DFT results

PBEsol predicts that Co1 Mo2 [I4/mcm] (remark: without LO-TO splitting) has a highest-frequency Γ mode without LO–TO splitting of 333 cm⁻¹.
PBE gives Na4MgTe2Cl2 [I4/mmm] (remark: without LO-TO splitting) a highest-frequency Γ mode without LO–TO splitting of 284 cm⁻¹.